Computed values

| formula | symmetry | case | functional | result |
|---|---|---|---|---|
| CoNi<sub>3</sub>Nb<sub>2</sub> | R-3m, rhombohedral | at 5 GPa | DFT (r2SCAN) | density of electronic states g(E) within roughly 0.2 eV on either side of the Fermi level 1.454 states/eV per atom |
| Zn<sub>2</sub>Au<sub>2</sub>MgBa | P-3m1, trigonal | on the lattice of BaMgAu2Al2 | DFT (r2SCAN) | density of electronic states g(E) within roughly 0.2 eV on either side of the Fermi level 0.517 states/eV per atom; intraband plasma frequency ω<sub>p</sub> (isotropic average) 5.388 eV; bare in-plane plasma frequency ω<sub>p</sub>,ab 6.466 eV; orientation-averaged ρλ product 13.47 10⁻¹⁶ Ω m²; basal-plane resistivity scaling figure of merit (ρ<sub>0λ</sub>) 9.666 10⁻¹⁶ Ω m² |
| PdTa | P4/nmm, tetragonal | +1.6% uniaxial strain along [100], other dimensions held | DFT-PBEsol | density of electronic states g(E) within roughly 0.2 eV on either side of the Fermi level 0.558 states/eV per atom; mean carrier speed at the Fermi energy 4.411 10⁵ m/s; elastic strain energy 3.666 meV atom⁻¹; longitudinal stress in uniaxial tension (+) or compression (−) 4.384 GPa |
| HgTa<sub>3</sub> | Pm-3n, cubic | - | DFT (LDA) | density of electronic states g(E) within roughly 0.2 eV on either side of the Fermi level 1.552 states/eV per atom |
| In<sub>2</sub>Cu<sub>3</sub>Zr<sub>2</sub> | R-3m, rhombohedral | - | DFT (r2SCAN) | density of electronic states g(E) within roughly 0.2 eV on either side of the Fermi level 0.602 states/eV per atom |
| Y2C electride | R-3m | +3% shear strain between [11-20] and [1-100] | HISS | density of electronic states g(E) within roughly 0.2 eV on either side of the Fermi level 0.378 states/eV per atom; mean carrier speed at the Fermi energy 2.018 10⁵ m/s; elastic strain energy 4.392 meV atom⁻¹; shear stress σ<sub>s</sub> 2.022 GPa |
| ZrHf<sub>2</sub>Se<sub>2</sub>Te<sub>4</sub> | P3m1, trigonal | - | mBEEF | density of electronic states g(E) within roughly 0.2 eV on either side of the Fermi level 0.158 states/eV per atom |
| half-Heusler SnAuMg | F-43m, cubic | - | LDA+SOC | density of electronic states g(E) within roughly 0.2 eV on either side of the Fermi level 0.347 states/eV per atom; mean carrier speed at the Fermi energy 9.423 10⁵ m/s |
| MgIrAgAl | F-43m | on the lattice of MgIrRhAl | rev-vdW-DF2 | density of electronic states g(E) within roughly 0.2 eV on either side of the Fermi level 0.327 states/eV per atom; mean carrier speed at the Fermi energy 8.884 10⁵ m/s |
| Si<sub>5</sub>GeSn<sub>4</sub> | R3m, rhombohedral | at 2 GPa | r2SCAN-L | density of electronic states g(E) within roughly 0.2 eV on either side of the Fermi level 0.023 states/eV per atom |
| AlPtSr<sub>2</sub> | R3m, rhombohedral | +2% uniaxial strain along [11-20] | HISS | density of electronic states g(E) within roughly 0.2 eV on either side of the Fermi level 0.650 states/eV per atom; mean carrier speed at the Fermi energy 5.420 10⁵ m/s; longitudinal stress in uniaxial tension (+) or compression (−) 0.673 GPa |
| In<sub>2</sub>RhPt | P4/mmm, tetragonal | - | DFT (r2SCAN) | density of electronic states g(E) within roughly 0.2 eV on either side of the Fermi level 0.371 states/eV per atom; intraband plasma frequency ω<sub>p</sub> (isotropic average) 6.374 eV; bare in-plane plasma frequency ω<sub>p</sub>,ab 5.229 eV; free-carrier plasma energy in the c direction 8.197 eV; orientation-averaged ρλ product 12.08 10⁻¹⁶ Ω m²; basal-plane resistivity scaling figure of merit (ρ<sub>0λ</sub>) 17.48 10⁻¹⁶ Ω m² |